Simulation summary

According to transition-state theory on rev-vdW-DF2//r2SCAN+rVV10, the etch step (*NH)SiF3 + H2O(g) → *NH2 + SiF3(OH)(g) (H2O breaking the last Si-N back bond) on α-cristobalite SiO2(101) slab terminated by 4.9 single Si–OH groups per nm² of surface (periodic slab with a lateral area of 1.63 nm²) (remark: r2SCAN+rVV10 missed its lab check on barriers; the reference surface relaxed to a lower form) has a log₁₀ of the barrier-crossing rate (s⁻¹ per free site) from the gas phase at 25 °C and 1 Torr of -9.2, a log₁₀ of the barrier-crossing rate (s⁻¹ per free site) from the gas phase at 250 °C and 1 Torr of -4.6 and a log₁₀ of the barrier-crossing rate (s⁻¹ per free site) from the gas phase at 600 °C and 1 Torr of -2.0.
According to rev-vdW-DF2, the reaction (MeCp)* → cyclo[C(CH2)CHCHCHCH]* + H* on Si-terminated HfSi(210) (axes b < c < a) (remark: not checked against measurements) has an energy change of the surface reaction, each species adsorbed on its own of 0.27 eV.
According to optB88-vdW//rev-vdW-DF2, dissociation of adsorbed SiH4 into adsorbed SiH3 and adsorbed H on Ni-terminated δ-Ni2Si(100), axes ordered b < a < c, at a CO precoverage of 5.7 nm⁻² (simulation cell of 1.05 nm² in the surface plane) (remark: the same calculation in rev-vdW-DF2 missed its lab check on clean surfaces' barriers; the layer rearranges into a higher form than its reference, and a lower one may exist; no saddle was found on the path) has an energy at the proposed path's maximum minus that of the non-interacting adsorbed products of 0.01 eV, a maximum energy along the proposed reaction path, relative to the gas-phase reactant of -1.18 eV and a shift in the gas-referenced energy maximum of the proposed path relative to the clean surface of 0.27 eV.
At the HSE06-D3(BJ)//r2SCAN+rVV10 with a ωB97M-V cluster correction level, the etch step (*Ge)GeBr3 + HBr(g) → *GeH + GeBr4(g) (HBr breaking the last Ge-Ge back bond; once the site has reacted with 2 HBr) on (2×1) Ge(100) with one bromine atom chemisorbed on each atom of the surface dimers (periodic slab with a lateral area of 1.28 nm²) (remark: r2SCAN+rVV10 missed its lab check on barriers; a barrierless path may exist; a higher saddle may lie on the way; includes the strain of a crowded layer; may include the relief of strain in an etched pit; the saddle covers only a later part of the step; the saddle covers only part of the step) shows a reverse activation energy relative to the adsorbed products of 2.26 eV.
At the r2SCAN on HSE06 geometries level, zinc-site chromium in wurtzite zinc(II) oxide (space group #186) (charge +1, spin 3/2, about Cs symmetry, nucleus: Zn with 4 O at 1.95 to 2.05 Å, 3.21 Å from the atom with the most spin) shows a zinc-67 nuclear quadrupole coupling constant (NQCC) of 15.6 MHz and a Voronoi spin population of the atom of 0.002 electrons.
According to r2SCAN+rVV10//rev-vdW-DF2, the reaction Al(N(CH3)2)I* → AlI* + N(CH3)2* on Al/Cu-terminated θ-CuAl2(101) (remark: this method puts whole depositions too far uphill) has an energy change of the surface reaction, each species adsorbed on its own of 0.11 eV.
According to LAK on r2SCAN geometries, InAs (space group F-43m) doped with 2.8×10²⁰ cm⁻³ Pb occupying 1.56% of the In sublattice (ordered neutral dopants, r2SCAN+rVV10 lattice parameters of the pristine host, spin-orbit coupling neglected) (remark: not checked against measurements; one dopant per cell can't show mixed charge states; dopant states pin the Fermi level, so the carrier count is an estimate) has a number of free electrons donated by each dopant atom of 0.16.
According to r2SCAN+rVV10//rev-vdW-DF2, the elementary step Al(CH3CH(CH2)CH3)(C5H5)* -> Al(C5H5)* + CH3CH(CH2)CH3* over Al-terminated Ni2Al3(10-11) (remark: this method puts whole depositions too far uphill) has an energy change of the surface reaction, each species adsorbed on its own of -0.33 eV.
At the ωB97M-V//ωB97X-D3(BJ) level, the oxidative addition RhH(PF3)3(g) + SiH4(g) → RhH2(SiH3)(PF3)3(g) (remark: this method missed its lab check on transition metals' reaction enthalpies) shows a heat of reaction ΔH at 298 K of -87.2 kJ mol⁻¹, a ΔG of reaction at 100 °C and 1 bar of -29.4 kJ mol⁻¹, a ΔG of reaction at 200 °C and 1 bar of -13.7 kJ mol⁻¹, a ΔG of reaction at 300 °C and 1 bar of 1.8 kJ mol⁻¹ and a ΔG of reaction at 400 °C and 1 bar of 17.1 kJ mol⁻¹.
At the PBEsol ΔSCF on r2SCAN+rVV10 geometries level, a C atom (in C6H7N; bonded to 2 C and N) of reacted aniline (bonded to the surface, from which H2S came loose) on zinc-blende ZnS(110) with 1 H2S per top Zn (⅓ dissociated into SH and H) (adsorption density 0.82 nm⁻²) (remark: its lab check passed, but had no case like this; the surface is metastable, as it has a lower form; other products may be lower) shows a C 1s core ionization energy (relative to the vacuum level of the surface with no adsorbate, calibrated using one experimental peak) of 290.60 eV.
According to r²SCAN, Rh on In's site in bixbyite In2O3 (space group Ia-3) (on the In site with 6 O neighbours at a mean 2.18 Å, net spin 2 μB at charge +2 and 1 μB at charge +1) (remark: the host itself traps this carrier about as well; this method missed its lab check) has a (2+/1+) thermodynamic transition level above the valence band edge of 0.14 eV and a (2+/1+) thermodynamic transition level below the conduction band edge of 1.53 eV.
According to HSE06, a rhodium interstitial in silicon-I (charge +1, spin 1, about Td symmetry, nucleus: Si with 4 Si at 2.33 to 2.35 Å, 4.82 Å from the atom with the most spin, mean of 4 alike) (remark: the isotropic part lacks core polarization) has a weakest principal silicon-29 hyperfine coupling of 3.25 MHz, a middle principal silicon-29 HFC value by magnitude of 3.25 MHz and a ²⁹Si HF tensor principal value Aii (largest in magnitude) of 3.94 MHz.
According to PBEsol ΔSCF on r2SCAN+rVV10 geometries, a surface O atom (bonded to Al, and to Hf of the adsorbate; level with the adsorbate-free surface's top heavy atom) beside reacted Hf(NEt2)4 (turned into C16H41HfN4 (with H from the slab, on O)) on amorphous Al2O3 with a surface OH density of 7.2 nm⁻² (adsorption density 0.45 nm⁻²) (remark: its lab check passed, but had no case like this; one small patch, and a learned potential made the glass; the surface is metastable, as it has a lower form; other products may be lower) has an O 1s core ionization energy (relative to the vacuum level of the surface with no adsorbate, calibrated using one experimental peak) of 534.67 eV and a ΔBE(O 1s) vs. the substrate peak of -1.38 eV.
At the PBEsol ΔSCF on r2SCAN+rVV10 geometries level, an O atom (bonded to C, and to 2 Ga of the surface) of intact adsorbed acetic acid on adsorbate-free β-Ga2O3(010) (adsorption density 0.73 nm⁻²) (remark: not checked against measurements; the surface is metastable, as it has a lower form; at best metastable, as a reacted form is lower; a bond of the surface opens) shows an O 1s binding energy minus that of O bonded to C in gaseous AcOH of -0.86 eV.
At the DD-r2SCAN + one-dimensional multiphonon theory with HSE06 coupling level, the complex formed by aluminum-site boron and a missing nitrogen atom in 2H-aluminum nitride (spin-polarized, total moment 1 μB at charge state 0 and 0 μB at charge state -1) (remark: a lower electronic state was found; one vibration describes it poorly; near or past the s-wave limit, so it only shows fast capture; depends on where the coupling is taken; such values missed their lab check badly, and real capture can be far faster) shows a direct non-radiative multiphonon capture cross-section for electrons at 300 K, defect initially in charge state 0 of 5e-13 cm².
At the r²SCAN level, Al substituting for Ni at the (111) twin boundary in MnP-type NiSi (substituting for Ni 1.3 Å from the boundary plane, one solute atom per 1.14 nm²) (remark: not checked against measurements) shows a segregation energy from substitutional solution in the NiSi bulk (negative when the solute is bound) of -0.73 eV.
At the r²SCAN level, aluminum-site tin in InAl3P4 (space group #215) (chemically ordered alloy) (remark: this charge state isn't settled) shows a closest tin–phosphorus distance, charge state 0 of 2.59 angstrom and a Sn off-site displacement, q = 0 of 0.02 angstrom.
According to r2SCAN with HSE06 band edges, tin-site sodium in inverse spinel zinc orthostannate (space group #91) (μi = μi(pure element) for every species) (remark: not checked against measurements) has a defect formation energy E^f for a mid-gap Fermi level of 5.89 eV and a favoured charge state with the Fermi energy at the middle of the band gap of -1 e.
According to r2SCAN+rVV10, (001)-oriented polar orthorhombic Hf0.5Zr0.5O2 (space group Pca2_1) between short-circuited (110)-oriented molybdenum electrodes (8 cation planes thick, ordered alloy, bcc Mo strained to fit the film, abrupt single-domain model, polarization counted from cubic fluorite, with Ta in place of the metal of the electrode's first plane at its top interface, polarized away from the top interface, at the interface that the polarization points away from) (remark: not checked against measurements) has an out-of-plane separation Δz between the film's outermost cations and the electrode's terminating plane of 2.85 angstrom, a buckling of the first electrode layer of 0.29 angstrom, a Bader charge summed over the near half of the electrode, per interface area of 4.63 e/nm², an average net charge on the film's outermost oxygen atoms from Bader analysis of -1.35 e and a furthest extent of the film's oxygen beyond its last cation layer towards the electrode of 1.49 angstrom.
At the HSE06 on r2SCAN geometries level, an O atom (bonded to 3 Ga; 3.51 Å from the defect) at an O vacancy holding one H (charge +1; as H on metal; the missing O was bonded to 1 In and 2 Ga; nearest metals Ga at 1.7 Å, In at 2.2 Å, Ga at 2.4 Å, In at 3.2 Å and Ga at 3.6 Å) in amorphous In-Ga-O with In:Ga = 1:2 (remark: such values missed their lab check; a learned potential made the glass) shows a ¹⁷O quadrupolar coupling constant C_Q of 5.88 MHz.
At the RPBE//rev-vdW-DF2 level, the reaction HI* → H* + I* on Mo(110) precovered with 2.9 (CH3)3CN per nm² (1.75 nm² cell) (remark: not checked against measurements) shows an energy change of the surface reaction, each species adsorbed on its own of -2.55 eV.
According to r²SCAN, La on Zr's site in ZrSiO4 (space group I41/amd) (charge -1, atom: O with 1 Si at 1.60 Å, 1 Zr at 2.16 Å and 1 La at 2.32 Å, 2.3 Å from the defect) has a ground-state q_Bader(O) of -1.49 e and an O Bader charge variation ΔQ with respect to the perfect lattice of -0.01 e.
According to LAK ΔSCF on r2SCAN geometries, a Zn atom (with a share of the trapped electrons; neighbours O at 2.02, 2.12 and 2.18 Å; nearest metal Ga at 2.40 Å; 1.76 Å from the defect) at an O vacancy holding one H (charge -1; as H on metal; the missing O was bonded to 2 Ga and 1 Zn; nearest metals Zn at 1.8 Å, Ga at 1.9 Å, Ga at 2.1 Å, Zn at 2.7 Å and Ga at 3.4 Å) in amorphous Ga-Zn-O with Ga:Zn = 1:2 (remark: not checked against measurements; a learned potential made the glass; metals trap two of the electrons, and in HSE06 such forms are almost never as stable as charge +1; without the cell's charged background, about 0.2 eV higher per unit of positive charge) has a Zn 2p chemical shift in binding energy, referenced to the average of all Zn sites in the defect-free film of 0.31 eV.
At the r²SCAN level, an O atom (bonded to 2 In and 1 Ga; 3.65 Å from the defect) at an O vacancy holding one H (charge +1; as H on metal; the missing O was bonded to 3 In and 1 Ga; nearest metals Ga at 2.0 Å, In at 2.1 Å, In at 2.2 Å, In at 2.4 Å and In at 3.6 Å) in amorphous In-Ga-O with In:Ga = 3:1 (remark: such values missed their lab check; a learned potential made the glass) shows a ¹⁷O quadrupolar coupling constant C_Q of 4.35 MHz and a quadrupolar asymmetry of 0.18.
At the r2SCAN+rVV10 level, one Cl atom on a free-standing h-BN sheet, one layer thick, with a Stone–Wales bond-rotation defect (TS for traversing the defect, its two faces distinct once relaxed, one named upper by convention) (remark: bonds of the sheet break open; new bonds form within the sheet; the guest pulls one of the sheet's atoms from its place; the atom heals the defect) shows a net spin moment of 1 μ_B.
At the GGA-PBEsol level, the band of the umbrella of CH3 bonded to N (mixed with the antisymmetric deformation of CH3 bonded to N; 7 modes per cell) at the reacting site after the step Hf(NMe2)4 → Hf(NMe2)3* + NMe2* on Ru(0001), with a quarter layer of O in hcp hollows (2×2) (1.0 nm² cell) (remark: such values missed their lab check in r2SCAN+rVV10; the product may have lower forms) shows an intensity-weighted centroid of the harmonic frequencies of 1365 cm-1.
According to r2SCAN+rVV10, the reaction GaCl2* + H* → GaCl* + HCl(g) (elimination from an adsorbed fragment; the group's Cl leaves with the other site's H) at two bonded surface atoms (Ga-H and N-GaCl2) on otherwise uncovered (10-10) surface of GaN (1.32 nm² slab cell) (remark: the saddle covers only part of the step; the surface rearranged as it relaxed) has a TS distance between the Cl and H atoms that become bonded of 3.79 angstrom, a transition-state interatomic distance of the Ga–Cl bond broken in the reaction of 2.32 angstrom, a transition-state interatomic distance of the Ga–H bond broken in the reaction of 2.05 angstrom and a lower bound on the imaginary frequency of the transition state of 228 cm-1.
According to HSE06, the complex formed by oxygen-site fluorine and hafnium-site titanium in HZO (HfZrO4) (space group #7) (ordered alloy, lowest-energy configuration for each charge state) (remark: not checked against measurements) has an Ω_rel at q = 0 of -1.0 Å3.
At the HSE06 level, the complex formed by germanium-site tin and a missing silicon atom in zinc-blende SiGe (space group #216) (an ordered alloy, charge -1, spin 1/2, about Cs symmetry, nucleus: Ge with 3 Si at 2.40 to 2.46 Å and 1 Sn at 2.94 Å, 3.75 Å from the atom with the most spin) (remark: sensitive to the k-mesh; rough, as it's sensitive to the k-mesh; the isotropic part lacks core polarization) shows an a_iso(⁷³Ge) of 36.2 MHz and a ⁷³Ge axial hyperfine parameter b (defined by A∥ = a + 2b) of 1.74 MHz.
According to r2SCAN-D4/SMD//B3LYP-D4, the aqueous cleavage of the Si-H bond of Si-H on the dimer of a nine-atom cage cut from Si(100) and capped with H (a cluster model of silicon) by F⁻ with NH4⁺ (3 additional explicit water molecules, 1 M preassociated etchant, associative pathway) (remark: this method missed its lab check; the change with temperature is unreliable) has a log10 k (Eyring, per bond, k in s⁻¹, 80 °C, 1 M preassociated etchant) of -5.0.
At the r²SCAN level, the R3m phase of InGaZnO4 with antimony impurities occupying 4% of the zinc lattice sites (4.9×10²⁰ per cm³) (gallium and zinc occupying different crystal layers, neutral dopant superlattice, r2SCAN cell parameters of the undoped host, site symmetry m (Cs), SOC excluded) (remark: not checked against measurements) shows an electron Fermi energy (EF − Ec) with the donors replaced by host atoms and their electrons compensated by jellium of 0.789 eV.
According to DD-PBE0 on HSE06 geometries, La on Hf's site next to a vacancy of O in HfSiO4 (space group I41/amd) (charge +2, spin 1/2, about C1 symmetry, nucleus: Si with 4 O at 1.60 to 1.65 Å, 1.65 Å from the atom with the most spin) (remark: the defect's images may have set the spin's place) has a Voronoi spin population of the atom of -0.009 electrons.